At the r2SCAN meta-GGA level, a near-interface Si dangling bond backed by three C, SiO2 on 4H-SiC(11-20) (depth 0.8 Å in 4H-SiC, interface 2) (remark: one site in one model; shallow levels aren't counted) shows a stable charge state q at EF = EV (4H-SiC) of 1 e and a q at EF = E_CBM (4H-SiC) of -1 e.